Computed values

Calculations on ZrAgSn [I4mm] (lattice parameters set to ZrAgAl values) with DFT (r2SCAN) yield an average nearest-neighbor distance ⟨dNN⟩ of 2.861 Å and a mean Sn-site bond distance (CN = 12) of 2.964 Å.